## scandium iridium iron boride (ScIrFeB2) (space group I-4m2, no. 119)
MACE-MPA-0 (machine-learned potential) results
Hill-averaged shear modulus G_H: 79.69 GPa
VRH-averaged elastic modulus E: 207.6 GPa
elastic constant C11: 245.5 GPa
elastic constant C12: 169.0 GPa
elastic constant C13: 129.7 GPa
elastic constant C33: 236.9 GPa

## C38H22 (space group P2_1/c, no. 14)
LDA results
remark: doubtful
hole conductivity effective mass (directional harmonic mean): 3.853 m_0

## CsRbBa2P2 (space group P-4m2)
AM05 results
calculated band gap: 0.92 eV

## As8Te3 (space group R-3m, no. 166)
r2SCAN results
remark: doubtful: it includes the strain energy of another functional's geometry
formation energy per atom: 0.05 eV per atom

## tantalum titanium tungsten nitride (Ta2TiWN2) (space group P2_1/m, no. 11)
r2SCAN results
average DOS within approximately ±0.4 eV of the Fermi level: 0.424 states/eV per atom

## In2S2Te (space group Immm)
LDA results
average DOS within approximately ±0.2 eV of the Fermi level: 0.320 states/eV per atom

## BaSrNiSbO6 (space group F-43m, no. 216)
PBEsol results
formation energy per atom: -1.93 eV per atom

## Pb3ZnHg2Te6 (space group Cmmm)
MACE-MPA-0 (machine-learned potential) results
lowest Γ-point phonon frequency excluding acoustic modes (imaginary reported as negative): -97.68 cm⁻¹

## Co-Ag compound Co7Ag (space group Fm-3m, no. 225)
BEEF-vdW results
average volume per atom: 12.0 Å³ per atom

## tantalum selenide (Ta5Se4) (space group I4/m, no. 87)
PBEsol results
average DOS within approximately ±0.2 eV of the Fermi level: 0.479 states/eV per atom
Hill-averaged shear modulus G_H: 62.25 GPa
VRH-averaged elastic modulus E: 163.4 GPa
elastic constant C11: 199.6 GPa
elastic constant C12: 121.5 GPa
elastic constant C13: 104.9 GPa

## PdNiInSn (space group P4mm), -2.4% uniaxial strain along [001]
HSE06 results
calculated band gap: 0.00 eV

## magnesium molybdenum fluoride (MgMoF6) (space group P-31c, no. 163), ε_biax = -1.6% in the (0001) plane
HSE06 results
magnetic moment: 0.25 μB/atom

## Mn-Fe-Ni compound Mn2Fe2Ni3 (space group Imm2, no. 44)
PBEsol results
remark: doubtful
average volume per atom: 10.3 Å³ per atom

## Rh-Fe compound Rh5Fe (space group P4/mmm, no. 123)
r2SCAN results
remark: doubtful: it includes the strain energy of another functional's geometry
formation energy per atom: -0.01 eV per atom

## Rh-Ni compound RhNi7 (space group Fm-3m, no. 225), ε_biax = -1.6% in the (001) plane
HSE06 results
calculated band gap: 0.00 eV

## W-Mn-Pt-Ni compound W2MnPtNi2 (space group P4mm, no. 99), ε_biax = +0.8% in the (100) plane
HSE06 results
magnetic moment: 0.00 μB/atom